First-principles data

formula & space group & functional & result \\
\hline
tetragonal ZrTi2AgC & P4/mmm, no. 123 & DFT-r2SCAN & electron occupation of the 2p subshell per carbon atom 3.4; band center ε_2p − E_F of occupied C states -3.44 eV \\
kesterite Ag2ZnGeS4 & - & DFT-r2SCAN & electron occupation of the 4d subshell per silver atom 9.8; VBM-referenced center of mass of the occupied Ag 4d partial DOS -2.93 eV; electron occupation of the 3d subshell per zinc atom 10; VBM-referenced center of mass of the occupied Zn 3d partial DOS -6.65 eV; electron occupation of the 4s subshell per germanium atom 1.2; VBM-referenced center of mass of the occupied Ge 4s partial DOS -10.58 eV \\
Bi3Zn2Ta3O14 & R-3m & DFT-r2SCAN & electron occupation of the 5d subshell per tantalum atom 2.3; VBM-referenced center of mass of the occupied Ta 5d partial DOS -4.13 eV; electron occupation of the 2p subshell per oxygen atom 5.0; VBM-referenced center of mass of the occupied O 2p partial DOS -2.67 eV \\
Zr4BiAs2P & P-6m2 & DFT-r2SCAN & electron occupation of the 4d subshell per zirconium atom 3.1; band center ε_4d − E_F of occupied Zr states -2.87 eV; electron occupation of the 6s subshell per bismuth atom 1.6; band center ε_6s − E_F of occupied Bi states -11.36 eV; electron occupation of the 6p subshell per bismuth atom 3.6; band center ε_6p − E_F of occupied Bi states -2.97 eV \\
trigonal Y3Pd2Zn & P-3m1, no. 164 & DFT-r2SCAN & electron occupation of the 4d subshell per yttrium atom 2.1; band center ε_4d − E_F of occupied Y states -2.12 eV; electron occupation of the 4d subshell per palladium atom 9.3; band center ε_4d − E_F of occupied Pd states -3.34 eV; electron occupation of the 3d subshell per zinc atom 9.9; band center ε_3d − E_F of occupied Zn states -7.35 eV \\
trigonal CsFeInH6 & P312, no. 149 & DFT-r2SCAN & electron occupation of the 5p subshell per cesium atom 5.9; VBM-referenced center of mass of the occupied Cs 5p partial DOS -9.45 eV; electron occupation of the 3d subshell per iron atom 7.2; VBM-referenced center of mass of the occupied Fe 3d partial DOS -0.90 eV; electron occupation of the 5s subshell per indium atom 1.0; VBM-referenced center of mass of the occupied In 5s partial DOS -6.00 eV \\
rhombohedral NaBaY(BO3)2 & R-3, no. 148 & DFT-r2SCAN & electron occupation of the 2p subshell per oxygen atom 5.0; VBM-referenced center of mass of the occupied O 2p partial DOS -2.44 eV \\
LaNiZnN & P4/nmm & DFT-r2SCAN & electron occupation of the 3d subshell per zinc atom 10; band center ε_3d − E_F of occupied Zn states -7.29 eV; electron occupation of the 2p subshell per nitrogen atom 4.0; band center ε_2p − E_F of occupied N states -3.17 eV \\
triclinic C16H16Cl2N4 & P-1, no. 2 & r²SCAN+rVV10 & electron occupation of the 2p subshell per carbon atom 2.7; VBM-referenced center of mass of the occupied C 2p partial DOS -5.13 eV; electron occupation of the 1s subshell per hydrogen atom 0.6; VBM-referenced center of mass of the occupied H 1s partial DOS -5.33 eV; electron occupation of the 2p subshell per nitrogen atom 3.4; VBM-referenced center of mass of the occupied N 2p partial DOS -4.52 eV \\
tetragonal Ti2PdCu & P4/mmm, no. 123 & DFT-r2SCAN & electron occupation of the 3d subshell per titanium atom 2.9; band center ε_3d − E_F of occupied Ti states -1.70 eV; electron occupation of the 4d subshell per palladium atom 9.2; band center ε_4d − E_F of occupied Pd states -3.97 eV; electron occupation of the 3d subshell per copper atom 9.7; band center ε_3d − E_F of occupied Cu states -3.33 eV \\
orthorhombic ScAu4Si2 & Cmmm, no. 65 & DFT-r2SCAN & electron occupation of the 3d subshell per scandium atom 1.8; band center ε_3d − E_F of occupied Sc states -2.30 eV; electron occupation of the 5d subshell per gold atom 9.6; band center ε_5d − E_F of occupied Au states -5.32 eV; electron occupation of the 3p subshell per silicon atom 3.2; band center ε_3p − E_F of occupied Si states -4.69 eV \\
trigonal AcCdIO6 & P312, no. 149 & DFT-r2SCAN & electron occupation of the 5p subshell per iodine atom 1.4; VBM-referenced center of mass of the occupied I 5p partial DOS -5.86 eV; electron occupation of the 2p subshell per oxygen atom 4.9; VBM-referenced center of mass of the occupied O 2p partial DOS -2.19 eV \\
tetragonal HfTi2Mo & P4/mmm, no. 123 & DFT-r2SCAN & electron occupation of the 5d subshell per hafnium atom 3.1; band center ε_5d − E_F of occupied Hf states -1.42 eV; electron occupation of the 3d subshell per titanium atom 2.9; band center ε_3d − E_F of occupied Ti states -1.39 eV; electron occupation of the 4d subshell per molybdenum atom 5.5; band center ε_4d − E_F of occupied Mo states -1.82 eV \\
NH4SbF6 & C2/c & r²SCAN+rVV10 & electron occupation of the 2p subshell per nitrogen atom 4.2; VBM-referenced center of mass of the occupied N 2p partial DOS -4.67 eV; electron occupation of the 1s subshell per hydrogen atom 0.4; VBM-referenced center of mass of the occupied H 1s partial DOS -4.74 eV; electron occupation of the 5s subshell per antimony atom 0.6; VBM-referenced center of mass of the occupied Sb 5s partial DOS -6.47 eV \\
La4IrPd2 & C2/m & DFT-r2SCAN & electron occupation of the 5d subshell per lanthanum atom 2.0; band center ε_5d − E_F of occupied La states -2.14 eV; electron occupation of the 4f subshell per lanthanum atom 0.2; band center ε_4f − E_F of occupied La states -2.30 eV; electron occupation of the 5d subshell per iridium atom 8.0; band center ε_5d − E_F of occupied Ir states -2.88 eV \\
TlAgScCl6 & C2 & r²SCAN+rVV10 & electron occupation of the 3p subshell per chlorine atom 5.4; VBM-referenced center of mass of the occupied Cl 3p partial DOS -2.29 eV \\
monoclinic Ca4InGe4 & C2/c, no. 15 & DFT-r2SCAN & electron occupation of the 5s subshell per indium atom 1.3; band center ε_5s − E_F of occupied In states -5.36 eV; electron occupation of the 5p subshell per indium atom 2.4; band center ε_5p − E_F of occupied In states -2.88 eV; electron occupation of the 4s subshell per germanium atom 1.5; band center ε_4s − E_F of occupied Ge states -8.28 eV \\
tetragonal Sc4PdGa3 & P4/mmm, no. 123 & DFT-r2SCAN & electron occupation of the 3d subshell per scandium atom 1.9; band center ε_3d − E_F of occupied Sc states -2.10 eV; electron occupation of the 4d subshell per palladium atom 9.3; band center ε_4d − E_F of occupied Pd states -3.72 eV; electron occupation of the 4s subshell per gallium atom 1.2; band center ε_4s − E_F of occupied Ga states -6.75 eV \\
triclinic Cs2Sb3O(PO4)3 & P-1, no. 2 & DFT-r2SCAN & electron occupation of the 5p subshell per cesium atom 6.0; VBM-referenced center of mass of the occupied Cs 5p partial DOS -6.56 eV; electron occupation of the 5s subshell per antimony atom 1.6; VBM-referenced center of mass of the occupied Sb 5s partial DOS -5.87 eV; electron occupation of the 5p subshell per antimony atom 1.5; VBM-referenced center of mass of the occupied Sb 5p partial DOS -3.96 eV \\
cubic Y2S3 & Ia-3, no. 206 & r²SCAN+rVV10 & electron occupation of the 4d subshell per yttrium atom 1.7; electron occupation of the 3p subshell per sulfur atom 4.8; VBM-referenced center of mass of the occupied S 3p partial DOS -1.72 eV \\
α'-Sr2SiO4 & - & DFT-r2SCAN & electron occupation of the 3p subshell per silicon atom 0.9; VBM-referenced center of mass of the occupied Si 3p partial DOS -3.44 eV; electron occupation of the 2p subshell per oxygen atom 5.3; VBM-referenced center of mass of the occupied O 2p partial DOS -1.89 eV \\
tetragonal Cu3Ag & P4/mmm, no. 123 & DFT-r2SCAN & electron occupation of the 3d subshell per copper atom 9.8; band center ε_3d − E_F of occupied Cu states -2.83 eV; electron occupation of the 4d subshell per silver atom 9.8; band center ε_4d − E_F of occupied Ag states -5.25 eV \\
tetragonal La2Pd4InSn3 & P-4m2, no. 115 & DFT-r2SCAN & electron occupation of the 5p subshell per tin atom 2.7; band center ε_5p − E_F of occupied Sn states -2.74 eV \\
SmCoIn5 & P4/mmm & DFT-r2SCAN & electron occupation of the 5d subshell per samarium atom 2.6; band center ε_5d − E_F of occupied Sm states -2.42 eV; electron occupation of the 3d subshell per cobalt atom 8.0; band center ε_3d − E_F of occupied Co states -1.33 eV; electron occupation of the 5s subshell per indium atom 1.1; band center ε_5s − E_F of occupied In states -5.80 eV \\